DFT results

non-crystalline WO3, reaction W-O + NH3 → W-NH2 + H-O of one molecule with one W-O bond, lowest value found among bonds of this type by r²SCAN+rVV10 (remark: barely checked against measurements; a learned potential made the glass; its cells are open ones, with large voids; probably about 0.2 eV too low, to judge by coupled cluster on molecules; the search is unsure in glasses with a metal) => TS energy (relative to the isolated molecule and bare glass) -0.68 eV
amorphous SiOCN with 11% H (modelled as Si40O40N18C10H14), reaction Si-C + HCl → Si-Cl + H-C of one molecule with one Si-C bond, at one 2.02 Å bond picked as typical, with the attacked Si bonded to 2 O and 2 C, and the leaving C to 4 Si at angles of 100°, 110° and 122° to the bond by PBE0-D3(BJ) on r²SCAN+rVV10 geometries (remark: barely checked against measurements; the glass is a bond-switching model; other bonds change too; probably about 0.2 eV too low, to judge by coupled cluster on molecules; the highest of 2 saddles) => TS energy (relative to the isolated molecule and bare glass) 1.63 eV, reaction barrier measured from the molecule's most stable state beside the bond 2.07 eV
non-crystalline Si2N2O, reaction Si-O + CH3OH → Si-OCH3 + H-O of one molecule with one Si-O bond, one 1.63 Å bond screened for low saddle-point and product energies, nearest neighbours 3 O plus 1 N for the attacked Si and 2 Si for the leaving O, whose bond angle is 120° by PBE0-D3(BJ) on r²SCAN+rVV10 geometries (remark: barely checked against measurements; a learned potential made the glass; probably about 0.2 eV too low, to judge by coupled cluster on molecules; the attacked bond doesn't fully break) => TS energy (relative to the isolated molecule and bare glass) 0.30 eV, reaction barrier measured from the molecule's most stable state beside the bond 0.95 eV
non-crystalline GeS2, reaction S-S + H2 → S-H + H-S of one molecule with one S-S bond, at one 2.05 Å bond picked for a low transition state and as typical, with the attacked S bonded to 1 S and 1 Ge, and the leaving S to 1 S and 1 Ge at an angle of 100° to the bond by rev-vdW-DF2 on r²SCAN+rVV10 geometries (remark: barely checked against measurements; a learned potential made the glass; other bonds change too; probably about 0.2 eV too low, to judge by coupled cluster on molecules; includes a lasting rearrangement of the glass) => TS energy (relative to the isolated molecule and bare glass) 1.96 eV
methyl-terminated OSG (SiCOH) with Me/Si ≈ 0.33 (Si30C10O55H30 cell), reaction Si-CH3 + HBr → Si-Br + CH4 of one molecule with one Si-CH3 bond, one bond selected for low E_TS, r = 1.83 Å, θ(Si–C–X) = 110°/110°/112°, nearest neighbors of attacked Si: 3 O and 1 C, of leaving C: 3 H and 1 Si by rev-vdW-DF2 on r²SCAN+rVV10 geometries (remark: barely checked against measurements; the glass is a bond-switching model; probably about 0.2 eV too low, to judge by coupled cluster on molecules) => TS energy (relative to the isolated molecule and bare glass) 1.39 eV, reaction barrier measured from the molecule's most stable state beside the bond 1.59 eV
amorphous HfO2, reaction Hf-O + H2S → Hf-SH + H-O of one molecule with one Hf-O bond, at one 2.08 Å bond picked for a low transition state and for a low product, with the attacked Hf bonded to 6 O, and the leaving O to 3 Hf at angles of 106° and 147° to the bond by rev-vdW-DF2 on r²SCAN+rVV10 geometries (remark: barely checked against measurements; a learned potential made the glass; other bonds change too; probably about 0.2 eV too low, to judge by coupled cluster on molecules; the search is unsure in glasses with a metal; the highest of 2 saddles; the attacked bond doesn't fully break; a higher saddle may lie on the way) => TS energy (relative to the isolated molecule and bare glass) 1.80 eV, reaction barrier measured from the molecule's most stable state beside the bond 1.33 eV
non-crystalline Al3O3N, reaction Al-N + H2 → Al-H + H-N of one molecule with one Al-N bond, for a single site chosen for its low-energy transition state, bond length 1.92 Å, the Al under attack bound to 1 O and 3 N and the departing N to 4 Al, Al–N–Al angles to the bond 101°, 106° and 133° by r²SCAN on r²SCAN+rVV10 geometries (remark: barely checked against measurements; a learned potential made the glass; other bonds change too; probably about 0.2 eV too low, to judge by coupled cluster on molecules; the search is unsure in glasses with a metal) => TS energy (relative to the isolated molecule and bare glass) 1.56 eV, reaction barrier measured from the molecule's most stable state beside the bond 0.78 eV
α-cristobalite SiO2(101) with 4.9 single Si-OH groups per nm², reaction O-Y(MeCp)2* + O3 → O-Y(MeCp)(MeCpO3)* (oxidant's insertion; following O-H* + Y(MeCp)3 → O-Y(MeCp)2* + MeCpH; the grafted Y is bonded to one O and one OH of the surface), 1.63 nm² surface cell by rev-vdW-DF2//r²SCAN+rVV10 (remark: not checked against measurements; one determinant describes ozone poorly) => saddle-point energy relative to the separated reactants -0.58 eV, reverse barrier 0.45 eV
non-crystalline GeSe2, reaction Ge-Se + H2O → Ge-OH + H-Se of one molecule with one Ge-Se bond, single typical site: bond length 2.36 Å, Ge under attack with 4 Se neighbors, departing Se with 2 Ge neighbors and a bond angle of 95° by rev-vdW-DF2 on r²SCAN+rVV10 geometries (remark: barely checked against measurements; a learned potential made the glass; probably about 0.2 eV too low, to judge by coupled cluster on molecules; a higher saddle may lie on the way) => TS energy (relative to the isolated molecule and bare glass) 0.70 eV, reaction barrier measured from the molecule's most stable state beside the bond 1.09 eV
β-Si3N4(0001) with 6.0 NH2 and 6.0 NH per nm², reaction N-WF3(NH2)2* + NH3 → N-WF2(NH2)3* + HF (co-reactant's ligand exchange; following N-H* + WF6 → N-WF5* + HF and then N-WF5* + NH3 → N-WF4(NH2)* + HF and then N-WF4(NH2)* + NH3 → N-WF3(NH2)2* + HF; the grafted W is bonded to one N of the surface; one surface proton has also moved), 1.50 nm² cell by r²SCAN+rVV10 (remark: this method missed its lab check on barriers; a higher saddle may lie on the way) => relative energy of the TS (separated reactants = 0) 0.45 eV, reverse activation barrier from an intermediate 0.58 eV
Si(100)-(2×1):Cl with one Cl on each dimer atom, etch step Cl(g) → Cl (on its neighbour Si), with none of the surface's bonds parted (the first reaction of Cl• near the Si-Si back bond of (*O)(*Si)(*SiCl)SiCl; O inserted in one of its back bonds), 1.18 nm² surface cell by HSE06-D3(BJ)//r²SCAN+rVV10 (remark: this method missed its lab check on barriers; another bond may react more easily; its electronic state is in doubt; semilocal DFT tends to lower or remove radicals' barriers; the etchant has already bound at the start; the path was followed in a higher electronic state; the saddle may be that of another motion; without the halogen atom's spin-orbit coupling) => transition-state energy vs. reactants at infinite separation -1.12 eV
In2O3(111) (bixbyite, Ia-3, fluorinated surface, 3.4 F/nm²), ligand transfer F* + SnCl4 → Cl* + SnFCl3, which hands Cl to a top In atom (originally bonded to 3 O and 3 F), 1.78 nm² surface cell by ωB97M-V//r²SCAN+rVV10 (remark: r2SCAN+rVV10 missed its lab check on barriers; a higher saddle may lie on the way; the barrier may be largely the molecule's release from another site) => transition-state energy vs. reactants at infinite separation -0.61 eV, reverse activation energy from the adsorbed products 0.80 eV
hydrogenated a-SiC containing 42 atom % H (Si40C44H60 supercell), reaction Si-H + H2S → Si-SH + H2 of one molecule with one Si-H bond, lowest value found among bonds of this type by PBE0-D3(BJ) on r²SCAN+rVV10 geometries (remark: barely checked against measurements; the glass is a bond-switching model; probably about 0.2 eV too low, to judge by coupled cluster on molecules) => TS energy (relative to the isolated molecule and bare glass) 1.41 eV
amorphous LaAlO3, reaction La-O + H2 → La-H + H-O of one molecule with one La-O bond, at one 2.5 Å bond picked as typical, with the attacked La bonded to 8 O, and the leaving O to 1 Al and 3 La at angles of 92°, 98° and 104° to the bond by r²SCAN+rVV10 (remark: barely checked against measurements; a learned potential made the glass; other bonds change too; probably about 0.2 eV too low, to judge by coupled cluster on molecules; the search is unsure in glasses with a metal; leaves out any barrier to the bond's final parting; includes a lasting rearrangement of the glass) => TS energy (relative to the isolated molecule and bare glass) 1.80 eV
non-crystalline As2Se3, reaction As-Se + HCl → As-Cl + H-Se of one molecule with one As-Se bond, lowest value found among bonds of this type by PBE0-D3(BJ) on r²SCAN+rVV10 geometries (remark: barely checked against measurements; a learned potential made the glass; probably about 0.2 eV too low, to judge by coupled cluster on molecules; the attacked bond doesn't fully break) => TS energy (relative to the isolated molecule and bare glass) 0.29 eV
non-crystalline La2Si2O7, reaction Si-O + NH3 → Si-NH2 + H-O of one molecule with one Si-O bond, at one 1.64 Å bond selected for low product energy, attacked Si coordinated by 4 O, leaving O by 1 Si and 2 La, its other bonds at 86° and 165° to the breaking bond by r²SCAN+rVV10 (remark: barely checked against measurements; a learned potential made the glass; other bonds change too; probably about 0.2 eV too low, to judge by coupled cluster on molecules; the search is unsure in glasses with a metal) => TS energy (relative to the isolated molecule and bare glass) 1.65 eV
amorphous HfAl2O5, reaction Al-O + H2 → Al-H + H-O of one molecule with one Al-O bond, at one 1.79 Å bond picked as typical, with the attacked Al bonded to 4 O, and the leaving O to 1 Al and 2 Hf at angles of 120° and 128° to the bond by r²SCAN+rVV10 (remark: barely checked against measurements; a learned potential made the glass; other bonds change too; probably about 0.2 eV too low, to judge by coupled cluster on molecules; the search is unsure in glasses with a metal; the attacked bond doesn't fully break) => TS energy (relative to the isolated molecule and bare glass) 2.52 eV, reaction barrier measured from the molecule's most stable state beside the bond 2.29 eV
SiCO glass without hydrogen (carbon content 9 at.%, represented by Si42C10O64), reaction Si-O + CH3OH → Si-OCH3 + H-O of one molecule with one Si-O bond, at one 1.68 Å bond in a bridge with Si–O–Si angle 125°, chosen for an energetically low product, nearest neighbours 3 O and 1 C for the attacked Si and 2 Si for the leaving O by rev-vdW-DF2 on r²SCAN+rVV10 geometries (remark: barely checked against measurements; the glass is a bond-switching model; probably about 0.2 eV too low, to judge by coupled cluster on molecules) => TS energy (relative to the isolated molecule and bare glass) -0.26 eV, reaction barrier measured from the molecule's most stable state beside the bond 0.31 eV